Computed values

1. monoclinic SnRbCl$_3$ [P2$_1$/m], (100) surface, 22.0 Å slab: HSEsol computed direct band gap 4.043 eV
2. MgCd3Hg4Te8 [Pm], neutral Te vacancy (site 6 of 8), 32-atom cell: PBEsol computed max. energy gap near E$_F$ 0.479 eV, computed occupied-unoccupied gap 0.479 eV
3. rhombohedral WB$_2$ [R$\bar{3}$m], neutral O at an interstitial site (O$_\text{i}$), supercell size: 36 atoms, chemical potential limit: B-rich: PBEsol formation energy 1.19 eV
4. trigonal InSiS$_3$ [P$\bar{3}$1m], two-dimensional structure, 2-layer slab: MS1 ionization potential 6.52 eV